Calculated properties

When rhombohedral MnFeCoNi in R3m is calculated with MEAM (force field), the lowest optical phonon at the zone centre (negative if imaginary) is 92.39 cm⁻¹.
We ran EAM (force field) on monoclinic CoCu in C2 and found that its lowest optical phonon at the zone centre (negative if imaginary) is 120.9 cm⁻¹.
When CoPd4Ga5 in P4/mmm is calculated with r2SCAN, the density of states within about 0.2 eV of the Fermi level is 0.365 states/eV per atom, the spin polarisation near the Fermi level is -3.00 % and the largest spin moment on one atom is 0.977 μB.
We ran MS-PBEl on cubic NbRuCoAl in F$\bar{4}$3m and found that its formation energy is -0.58 eV/atom.